formula  space group  case  method  remark  result
V$_{3}$Cr$_{3}$W$_{2}$  C2, no. 5  -  GGA-PBEsol  doubtful: it relaxed to a cell whose proportions differ from the given one's by over 8%  electronic DOS in a window of about ±0.4 eV centered on the Fermi energy 0.719 states/eV per atom; mixing energy relative to V$_{3}$W and Cr$_{3}$W in the Immm structure -62.81 meV/atom
Al$_{2}$NP  Pmn2$_{1}$, no. 31  -  r²SCAN  -  lattice parameter a 3.427 angstrom; b lattice parameter 6.177 angstrom; c lattice constant 5.535 angstrom
RbNaMg$_{2}$Bi$_{2}$  P4mm, no. 99  neutral vacancy on the magnesium sublattice (V$_\text{Mg}$), 24-atom host supercell  r²SCAN+D3(BJ)-ATM  doubtful: the moment doesn't fit the electron count, so bands are partly filled on this k-mesh  net spin magnetic moment per cell 0.646 Bohr magnetons; maximum local spin moment 0.128 Bohr magnetons
molybdenum ditelluride  P$\bar{6}$m2, no. 187  sheet, 2-layer  r²SCAN+rVV10  -  cleavage energy 0.2 J/m2